Q: What does r2SCAN+rVV10 give for cubic ZnPb₂TeO₆ (Fm3̄m)?
A: The density ρ is 9.22 g/cm^3, the energy above the convex hull of competing phases is 26 meV/atom and the cohesive energy of the solid is 4.11 eV per atom.

Q: What does r2SCAN give for NaYGa2Br6 (P21/c)?
A: The density ρ is 3.92 g/cm^3, the energy above the convex hull of competing phases is 77 meV/atom and the cohesive energy of the solid is 3.32 eV per atom.

Task: estimate the DFT code (r2SCAN) result for 1200 °C-grown Si with 10^19.55/cm³ Ga doping (remark: in holes, at the solubility limit).
Answer: log10 doping limit (cm⁻³) 20.51

Task: estimate the r2SCAN result for NpSiTe (P21/m).
Answer: density ρ 8.45 g/cm^3, energy above the convex hull of competing phases 207 meV/atom, cohesive energy of the solid 4.54 eV per atom and density of states at the Fermi energy 0.40 per eV per atom

Q: What does PBE give for BaScGe (I4/mmm)?
A: The net magnetic moment μ is 0.00 μ_B/atom.

Task: estimate the NEVPT2 result for mullite-type Al₅O₉B.
Answer: ⁴A2→⁴T2 transition energy of Cr³⁺ 2.29 eV and Cr³⁺ ⁴T1(F) band energy 3.36 eV

Q: What does r2SCAN+rVV10 give for orthorhombic CsBO₂ (Cmc2₁)?
A: The density ρ is 4.08 g/cm^3, the energy above the convex hull of competing phases is 41 meV/atom and the cohesive energy of the solid is 5.60 eV per atom.
Experiment gives CsBO2 (cubic) a density of 3.7 g/cm³ (approximate).

Q: What does our DFT code (PBEsol) give for Ge: germanium with 1 As added and 2 Ge removed, in charge state +1, structure eb9b28?
A: The total energy change from the initial state is 0.34 eV.

Task: estimate the r2SCAN result for trigonal Cu₂GdLiAs₂ (P3̄m1).
Answer: elongation of the equilibrium crystal shape 1, flatness of the Wulff polyhedron 1.7, fraction of the Wulff shape covered by the predominant {hkl} family 44 %, Wulff-shape surface energy Σγ_hkl A_hkl/ΣA_hkl 0.73 J/m², E_f of a 5 nm nanoparticle -0.705 eV per atom and sphericity Ψ of the equilibrium particle shape 0.84

Q: What does r2SCAN give for trigonal V₂InCs₃O₈ (P3̄m1)?
A: The E_f is -2.39 eV per atom.

Q: What does HSE06 give for Tl2ZnI4 (P21/m)?
A: The computed direct band gap is 3.54 eV.

Q: What does r2SCAN give for rhombohedral ZrThO₄ (R3̄m)?
A: The E_f is -3.86 eV per atom.

Task: estimate the VASP (PBEsol with hybrid band edges) result for CdTe:P ([P] = 10^18.8 cm⁻³, growth temperature 1000 °C, anion share 0.3) (remark: in holes, at the solubility limit).
Answer: log10 doping limit (cm⁻³) 18.42

Task: estimate the r2SCAN+U, at the ground state's structure result for SrAl2S4 (P21/c).
Answer: estimated depth of the Eu²⁺ 5d level below the conduction band minimum 0.91 eV

Task: estimate the VASP (PBEsol with hybrid band edges) result for 4H-SiC, doped with 10^19.55 cm⁻³ Al, grown at 1200 °C with anion share 0.9.
Answer: log10 of the hole concentration in cm⁻³ 16.66, acceptor ionization energy EA 0.354 eV, log₁₀ of the concentration of compensating charges in cm⁻³ 17.65 and thermodynamic supersaturation 0.526 eV

Q: What does our DFT code (PBEsol) give for HfO2: monoclinic HfO2 with 1 Al and 1 H added, and 1 Hf and 2 O removed, structure 3c0f2b?
A: The total energy change from the initial state is 0.05 eV.